DFT results

When bismuth-doped Si3Ge (P-4m2) containing 7.5×10²⁰ cm⁻³ of substitutional Bi_Ge (6.25% of that sublattice) (chemically ordered alloy, periodic neutral impurities, r2SCAN lattice of the undoped host, spin-orbit coupling neglected) is calculated with DFT-r2SCAN (remark: the same calculation in HSE06 missed its lab check), the c-axis electron conductivity mass of the pristine host under equivalent rigid-band n-type doping is 0.426 m₀ and the in-plane (⊥ c) electron optical mass for the rigid-band host at equal carrier concentration is 0.453 m₀. When an O atom (neighbours Ga at 1.85 Å (which has 4 O), Ga at 1.88 Å (4 O), In at 2.12 Å (5 O); 2.57 Å from the defect) at an O vacancy (charge 0; the missing O was bonded to 1 In, 1 Ga and 1 Zn; nearest metals Zn at 1.5 Å, Ga at 1.6 Å, In at 2.5 Å, Ga at 3.1 Å and Ga at 3.1 Å) in non-crystalline In–Ga–Zn oxide with [In]:[Ga]:[Zn] = 1:3:2 (convolved with a 1 eV broadening function, energies calibrated on the observed peak of ZnO) is calculated with LAK with a full core hole on r2SCAN geometries (remark: such values missed their lab check; a learned potential made the glass), the onset energy of the oxygen K-edge NEXAFS spectrum at the 0.25 Mb level is 531.95 eV, the centre of gravity of the oxygen K-edge X-ray absorption spectrum over 528–548 eV is 538.67 eV, the 1st peak energy in O K-XANES (of 4 peaks) is 533.4 eV, the O K-edge XAS peak position (peak 2 of 4) is 535.2 eV, the hν at O K-edge XAS peak 3 of 4 is 537.7 eV and the position of the 4th of 4 absorption peaks at the O K edge is 547.3 eV.